DFT results

crystal  space group  case  theory  mean screening shift of the Sr 3d5/2 core level [eV]
orthorhombic perovskite SrZrO₃  #62  element: Sr  DFT (r2SCAN)  1.66